Formula & System & Functional & Charge on Ir in the first product from Hirshfeld population analysis [e] & Length of the hydrogen–hydrogen bond formed in the second reaction product [angstrom] & Order of the new H–H bond in the second reaction product from Mayer analysis \\
\hline
gas-phase abstraction Ir(acac)3 + H → Ir(CH3C(O)CHC(CH2)O)(acac)2 + H2 & acac: acetylacetonate & ωB97X-D3(BJ) & 0.37 & 0.76 & 1.00 \\